Simulation summary

Task: estimate the r²SCAN+rVV10//rev-vdW-DF2 result for the reaction Al(CH3)3F* → Al(CH3)2F* + CH3* on Mo(321) (remark: this method puts whole depositions too far uphill; a bond is so stretched that an adsorbate may be little more than its pieces).
Answer: ΔE$_r$ (each adsorbed species calculated separately) -1.45 eV